First-principles data

Within r2SCAN, MnPd2As in Fm-3m is found to have a ρ of 9.30 g/cm³, an energy above the lowest-energy combination of other phases of 105 meV per atom, a cohesive energy Ec of 3.93 eV per atom and a density of states at the Fermi level of 0.39 per eV per atom.
Within r²SCAN+rVV10, Ba3GeBr2 in P-3m1 is found to have a ρ of 5.31 g/cm³ and a cohesive energy Ec of 3.86 eV per atom.
Rh2GeAs in Pmn21 was studied in r2SCAN, where its ρ equals 9.57 g/cm³, its energy above the lowest-energy combination of other phases equals -20 meV per atom, its cohesive energy Ec equals 5.00 eV per atom and its density of states at the Fermi level equals 0.16 per eV per atom.
Within r²SCAN+rVV10, Na3SSe3V in No. 161 is found to have a ρ of 3.42 g/cm³, an energy above the lowest-energy combination of other phases of 3 meV per atom and a cohesive energy Ec of 3.56 eV per atom.
Within r²SCAN+rVV10, PtGeS in Pca21 is found to have a ρ of 9.79 g/cm³, an energy above the lowest-energy combination of other phases of -232 meV per atom and a cohesive energy Ec of 5.11 eV per atom.
Within r2SCAN, Ag2Sr in No. 74 is found to have a ρ of 6.58 g/cm³, an energy above the lowest-energy combination of other phases of -56 meV per atom and a density of states at the Fermi level of 0.34 per eV per atom.
InMg2Y2 in No. 139 was studied in r2SCAN, where its ρ equals 4.33 g/cm³, its energy above the lowest-energy combination of other phases equals 62 meV per atom, its cohesive energy Ec equals 3.11 eV per atom and its density of states at the Fermi level equals 0.57 per eV per atom.
BrF2Li in No. 5 was studied in r2SCAN, where its ρ equals 3.24 g/cm³, its energy above the lowest-energy combination of other phases equals 109 meV per atom and its cohesive energy Ec equals 2.96 eV per atom.
Within PBE, Mo3Rh in No. 223 is found to have a ρ of 10.52 g/cm³, an energy above the lowest-energy combination of other phases of 100 meV per atom, a cohesive energy Ec of 6.17 eV per atom and a density of states at the Fermi level of 1.47 per eV per atom.
AsCaLi in No. 62 was studied in r2SCAN, where its ρ equals 3.30 g/cm³, its energy above the lowest-energy combination of other phases equals -91 meV per atom and its cohesive energy Ec equals 3.41 eV per atom.
Hg2Sm in No. 191 was studied in r2SCAN, where its ρ equals 12.39 g/cm³, its energy above the lowest-energy combination of other phases equals -22 meV per atom and its density of states at the Fermi level equals 0.57 per eV per atom.
FeRbSe2 in No. 122 was studied in r²SCAN+rVV10, where its ρ equals 4.22 g/cm³, its energy above the lowest-energy combination of other phases equals 89 meV per atom and its cohesive energy Ec equals 3.63 eV per atom.
CdInLiSe3 in No. 8 was studied in r²SCAN+rVV10, where its ρ equals 4.90 g/cm³, its energy above the lowest-energy combination of other phases equals 9 meV per atom and its cohesive energy Ec equals 3.20 eV per atom.
Within PBEsol, Bi2NaTe2Y3 in No. 166 is found to have a ρ of 6.55 g/cm³ and a density of states at the Fermi level of 0.12 per eV per atom.
Within r2SCAN, MAX-phase InNZr2 is found to have a ρ of 7.40 g/cm³, an energy above the lowest-energy combination of other phases of -18 meV per atom, a cohesive energy Ec of 5.87 eV per atom and a density of states at the Fermi level of 0.40 per eV per atom. Experimentally, it has a density of 7.53 g/cm³ (theoretical density from lattice parameters).
BiCs3O4 in No. 62 was studied in r²SCAN+rVV10, where its ρ equals 5.40 g/cm³, its energy above the lowest-energy combination of other phases equals 20 meV per atom and its cohesive energy Ec equals 3.48 eV per atom.
BeH3Na perovskite was studied in r2SCAN, where its ρ equals 1.58 g/cm³ and its cohesive energy Ec equals 2.49 eV per atom.
O6SeSr2Te in No. 11 was studied in r2SCAN, where its ρ equals 4.94 g/cm³, its energy above the lowest-energy combination of other phases equals 27 meV per atom and its cohesive energy Ec equals 4.60 eV per atom.
LiWO3(OH)·H2O in No. 4 was studied in r²SCAN+rVV10, where its ρ equals 4.96 g/cm³, its energy above the lowest-energy combination of other phases equals 24 meV per atom and its cohesive energy Ec equals 4.90 eV per atom.
Within r2SCAN, Cu2Li2S4Zr in No. 12 is found to have a ρ of 3.90 g/cm³, an energy above the lowest-energy combination of other phases of 21 meV per atom and a cohesive energy Ec of 4.37 eV per atom.
Within r2SCAN, BeSb2 in No. 20 is found to have a ρ of 4.93 g/cm³, an energy above the lowest-energy combination of other phases of 51 meV per atom and a cohesive energy Ec of 2.92 eV per atom.
Within r²SCAN+D4, BrF4NO2 in No. 12 is found to have a ρ of 2.93 g/cm³ and an energy above the lowest-energy combination of other phases of -16 meV per atom.
LaN3Re in No. 221 was studied in r²SCAN+rVV10, where its ρ equals 10.01 g/cm³, its energy above the lowest-energy combination of other phases equals -110 meV per atom, its cohesive energy Ec equals 6.34 eV per atom and its density of states at the Fermi level equals 0.20 per eV per atom.
YRh6Si3B in P-6m2 was studied in PBEsol, where its ρ equals 8.92 g/cm³ and its density of states at the Fermi level equals 0.40 per eV per atom.
Within r2SCAN, BCsH2O3 in No. 35 is found to have a ρ of 3.20 g/cm³ and a cohesive energy Ec of 4.71 eV per atom.
Within r2SCAN, LaRh2Si2 in I4/mmm is found to have a ρ of 7.55 g/cm³ and a density of states at the Fermi level of 0.49 per eV per atom.
Within r²SCAN+rVV10, IK2ORb in No. 123 is found to have a ρ of 3.32 g/cm³ and a cohesive energy Ec of 2.81 eV per atom.
Within rev-vdW-DF2, I3Rb in No. 63 is found to have a ρ of 4.18 g/cm³.
BaGe6 in No. 63 was studied in r²SCAN+rVV10, where its ρ equals 5.98 g/cm³, its energy above the lowest-energy combination of other phases equals 69 meV per atom, its cohesive energy Ec equals 4.01 eV per atom and its density of states at the Fermi level equals 0.31 per eV per atom.
Within r2SCAN, Ba2BiCd in No. 225 is found to have a ρ of 6.37 g/cm³, an energy above the lowest-energy combination of other phases of 134 meV per atom, a cohesive energy Ec of 2.60 eV per atom and a density of states at the Fermi level of 0.96 per eV per atom.
Within r2SCAN, MoO4Tl2 in No. 5 is found to have a ρ of 6.91 g/cm³, an energy above the lowest-energy combination of other phases of -85 meV per atom and a cohesive energy Ec of 4.70 eV per atom.
BaGePd2 in No. 59 was studied in r2SCAN, where its ρ equals 7.43 g/cm³, its energy above the lowest-energy combination of other phases equals 23 meV per atom, its cohesive energy Ec equals 4.24 eV per atom and its density of states at the Fermi level equals 0.38 per eV per atom.